Simulation summary

| crystal | symmetry | system | theory | remark | migration barrier (within the (001) plane) [eV] | upper bound on the migration barrier (in all three dimensions) [eV] | top of the highest hop in which the guest moves (above the lowest guest-vacancy pair) [eV] |
|---|---|---|---|---|---|---|---|
| TaN | P-6m2 | Ga migration by the vacancy mechanism, on N's site, paired with a vacancy of N | r2SCAN | not checked against measurements; activation energies built on it missed their lab check | 4.27 | 6.11 | 2.37 |